O49Te24 (#1) | DFT-HSE06 | calculated energy band gap: 3.82 eV
C2NTaZr2 (#164) | DFT-r2SCAN | calculated energy band gap: 0.00 eV